[HSEsol] ordered PbSe0.5Te0.5 (space group Fd-3m) (remark: doubtful: it includes the strain energy of another functional's geometry): ΔE vs. Imma order = -13.88 meV/atom